First-principles data

At the transition-state theory with Eckart tunneling on ωB97M-V//ωB97X-D3(BJ) level, the gas-phase reaction CH3CH2OH + SiH(OSiH3)3 → H2 + Si(OSiH3)3(OCH2CH3) (second reactant: a molecular model of a hydride; surface modeled: silica) (remark: not checked against measurements) shows a high-pressure-limit log₁₀(reaction efficiency per collision) at 100 °C of -21.2, a high-pressure-limit log₁₀(reaction efficiency per collision) at 200 °C of -18.1, a high-pressure-limit log₁₀(reaction efficiency per collision) at 300 °C of -16.0 and a high-pressure-limit log₁₀(reaction efficiency per collision) at 400 °C of -14.5.
According to transition-state theory on optB88-vdW//r2SCAN+rVV10, the reaction Mo(C6H6)2 → Mo(C6H6)* + C6H6 at a full inhibitor layer of (dimethylamino)trimethylsilane (bound by SiMe3(NMe2) + H* → SiC3H9* + C2H7N; 2.7 per nm²), less one molecule per cell, on a-Al2O3 slab with 7.2 surface OH per nm² (supercell area 1.11 nm², p_gas = 10 Pa) (remark: not checked against measurements; a structure isn't fully relaxed; from a constrained structure, not a true saddle; one patch of a glass that a learned potential made; the slab has a lower form; the true top may be higher; with estimated vibrations) has a log10 of the probability of reaction per gas-surface collision at 250 °C of -12.2.
At the transition-state theory on rev-vdW-DF2//r2SCAN+rVV10 level, the reaction HfCpCl3 → Hf(C5H5)Cl2* + Cl* (HfCpCl3 = trichloro(cyclopentadienyl)hafnium) on bare C54 TiSi2(001) surface (supercell area 1.57 nm², p_gas = 10 Pa) (remark: this method missed its lab check on sticking probabilities; an upper limit; no saddle was found; the slab has a lower form) shows a log10 of the probability of reaction per gas-surface collision at 250 °C of 0.0.
According to transition-state theory with Eckart tunneling on ωB97M-V//ωB97X-D3(BJ), the gas-phase oxidative addition Ru(C2H5)Cp(CO) + Si2H6 → Ru(C2H5)(SiH3)2Cp(CO) (remark: this method missed its lab check on rates; may be far slower at low pressure) has a high-pressure-limit log₁₀(reaction efficiency per collision) at 100 °C of -12.0, a high-pressure-limit log₁₀(reaction efficiency per collision) at 200 °C of -10.6, a high-pressure-limit log₁₀(reaction efficiency per collision) at 300 °C of -9.7 and a high-pressure-limit log₁₀(reaction efficiency per collision) at 400 °C of -9.0.
At the transition-state theory on rev-vdW-DF2//r2SCAN+rVV10 level, the reaction Hf(NEtMe)4 → C12H31HfN4* + H* (by C-H scission; Hf(NEtMe)4 = tetrakis(ethylmethylamido)hafnium) at a full inhibitor layer of butanethiol (bound by BuSH → C4H9* + S* + ½ H2; 2.7 per nm²) on bare W(110) (1.48 nm² cell, gas at 10 Pa) (remark: not checked against measurements; the inhibitors move aside, over an unknown barrier; with estimated vibrations) shows a log10 of the probability of reaction per gas-surface collision at 250 °C of -11.8.
At the transition-state theory with Eckart tunneling on ωB97M-V//ωB97X-D3(BJ) level, the oxidative addition Rh(acac)(cod)(g) + Si2H6(g) → Rh(SiH3)2(acac)(cod)(g) (acac: acetylacetonate, cod: 1,5-cyclooctadiene) (remark: this method missed its lab check on rates; may be far slower at low pressure) shows a high-pressure-limit log₁₀(reaction efficiency per collision) at 100 °C of -12.3, a high-pressure-limit log₁₀(reaction efficiency per collision) at 200 °C of -11.0, a high-pressure-limit log₁₀(reaction efficiency per collision) at 300 °C of -10.1 and a high-pressure-limit log₁₀(reaction efficiency per collision) at 400 °C of -9.4.
At the transition-state theory on optB88-vdW//r2SCAN+rVV10 level, the reaction OH* + BuPO3H2 → O2P(OH)Bu* + H2O (BuPO3H2 = butylphosphonic acid) on hydroxylated monoclinic ZrO2(-111), with 4.5 bridging OH per nm² (1.33 nm² cell, gas at 10 Pa) (remark: r2SCAN+rVV10 missed its lab check on sticking probabilities; an upper limit; no saddle was found; with estimated vibrations) shows a log10 of the probability of reaction per gas-surface collision at 250 °C of 0.0.
At the transition-state theory with Eckart tunneling on ωB97M-V//ωB97X-D3(BJ) level, the exchange reaction Rh(CH2CHCH2)3(g) + SiH(CH3)3(g) → RhH(CH2CHCH2)2(g) + Si(CH2CHCH2)(CH3)3(g) (remark: not checked against measurements) shows a high-pressure-limit log₁₀(reaction efficiency per collision) at 100 °C of -23.8, a high-pressure-limit log₁₀(reaction efficiency per collision) at 200 °C of -20.1, a high-pressure-limit log₁₀(reaction efficiency per collision) at 300 °C of -17.7 and a high-pressure-limit log₁₀(reaction efficiency per collision) at 400 °C of -16.0.
According to transition-state theory with Eckart tunneling on ωB97M-V//ωB97X-D3(BJ), the gas-phase activation of NH3 by Ir(Me-amd)(CO) to give the oxidative addition product IrH(Me-amd)(NH2)(CO) (Me-amd: N,N'-dimethylacetamidinate) (remark: this method missed its lab check on rates; overstated, as the saddle lies below the reactants; may be far slower at low pressure) has a high-pressure-limit log₁₀(reaction efficiency per collision) at 100 °C of 0.0, a high-pressure-limit log₁₀(reaction efficiency per collision) at 200 °C of -0.3, a high-pressure-limit log₁₀(reaction efficiency per collision) at 300 °C of -0.8 and a high-pressure-limit log₁₀(reaction efficiency per collision) at 400 °C of -1.3.
At the transition-state theory on r2SCAN+rVV10 level, the reaction N-H* + MoCl5 → N-MoCl4* + HCl at a full inhibitor layer of butanoic acid (bound by nPrCOOH + NH2* → C4H7O2* + NH3; 4.3 per nm²) on a-Si3N4 with an areal density of 4.3 per nm² for NH2 and 4.3 per nm² for NH (supercell area 1.16 nm², p_gas = 10 Pa) (remark: not checked against measurements; from a constrained structure, not a true saddle; its edge-sharing tetrahedra may be unusually reactive; one patch of a glass that a learned potential made; the slab has a lower form; with estimated vibrations) shows a log10 of the probability of reaction per gas-surface collision at 400 °C of -15.5.
According to transition-state theory with Eckart tunneling on ωB97M-V//ωB97X-D3(BJ), the gas-phase reaction between SiH(CH3)3 and SiHCl yielding the insertion product CH3Si(CH3)2SiH2Cl (remark: this method missed its lab check on rates; overstated, as the saddle lies below the reactants; may be far slower at low pressure) has a high-pressure-limit log₁₀(reaction efficiency per collision) at 100 °C of -3.9, a high-pressure-limit log₁₀(reaction efficiency per collision) at 200 °C of -4.2, a high-pressure-limit log₁₀(reaction efficiency per collision) at 300 °C of -4.4 and a high-pressure-limit log₁₀(reaction efficiency per collision) at 400 °C of -4.4.
According to transition-state theory with Eckart tunneling on ωB97M-V//ωB97X-D3(BJ), the oxidative addition reaction Ru(CO)4 + NH3 → RuH(NH2)(CO)4 in the gas phase (remark: this method missed its lab check on rates; may be far slower at low pressure) has a high-pressure-limit log₁₀(reaction efficiency per collision) at 100 °C of -14.5, a high-pressure-limit log₁₀(reaction efficiency per collision) at 200 °C of -12.5, a high-pressure-limit log₁₀(reaction efficiency per collision) at 300 °C of -11.0 and a high-pressure-limit log₁₀(reaction efficiency per collision) at 400 °C of -10.0.
According to transition-state theory with Eckart tunneling on ωB97M-V//ωB97X-D3(BJ), the gas-phase formation of Zn(C2H5)I and C2H6 from Zn(C2H5)2 and HI by protonolysis (remark: this method missed its lab check on rates) has a high-pressure-limit log₁₀(reaction efficiency per collision) at 100 °C of -7.2, a high-pressure-limit log₁₀(reaction efficiency per collision) at 200 °C of -6.5, a high-pressure-limit log₁₀(reaction efficiency per collision) at 300 °C of -6.1 and a high-pressure-limit log₁₀(reaction efficiency per collision) at 400 °C of -5.7.
According to transition-state theory with Eckart tunneling on ωB97M-V//ωB97X-D3(BJ), the exchange reaction MoOCl4(g) + Al(CH3)3(g) → MoO(CH3)Cl3(g) + Al(CH3)2Cl(g) (remark: not checked against measurements; overstated, as the saddle lies below the reactants) has a high-pressure-limit log₁₀(reaction efficiency per collision) at 100 °C of -1.2, a high-pressure-limit log₁₀(reaction efficiency per collision) at 200 °C of -2.3, a high-pressure-limit log₁₀(reaction efficiency per collision) at 300 °C of -2.9 and a high-pressure-limit log₁₀(reaction efficiency per collision) at 400 °C of -3.3.
According to transition-state theory on optB88-vdW//r2SCAN+rVV10, the reaction [C4H9S]* + MoCl5 → Cl* + [C4H9S]MoCl4* at a full inhibitor layer of butanethiol (bound by BuSH → C4H9S* + ½ H2; 5.9 per nm²), less one molecule per cell, on clean molybdenum (110) surface (supercell area 1.54 nm², p_gas = 10 Pa) (remark: not checked against measurements; from a constrained structure, not a true saddle; the top may be a constrained point on the way into the layer; with estimated vibrations) has a log10 of the probability of reaction per gas-surface collision at 400 °C of 0.0.
According to transition-state theory with Eckart tunneling on ωB97M-V//ωB97X-D3(BJ), the gas-phase reaction HCl + Si(OCH3)(OSiH3)3 → CH3OH + SiCl(OSiH3)3 (second reactant: a molecular model of a methoxy group; surface modeled: silica) (remark: not checked against measurements) has a high-pressure-limit log₁₀(reaction efficiency per collision) at 100 °C of -15.8, a high-pressure-limit log₁₀(reaction efficiency per collision) at 200 °C of -13.6, a high-pressure-limit log₁₀(reaction efficiency per collision) at 300 °C of -12.2 and a high-pressure-limit log₁₀(reaction efficiency per collision) at 400 °C of -11.1.